Compound & Symmetry & Theory & Scandium 3d occupation number per atom & Normalized first moment of the occupied Sc 3d projected density of states about EF [eV] & Gallium 4s occupation number per atom & Normalized first moment of the occupied Ga 4s projected density of states about EF [eV] & Gallium 4p occupation number per atom & Normalized first moment of the occupied Ga 4p projected density of states about EF [eV] \\
\hline
Sc4GaAsSe2 & P2/m & DFT-r2SCAN & 1.8 & -2.56 & 1.3 & -6.17 & 2.6 & -1.39 \\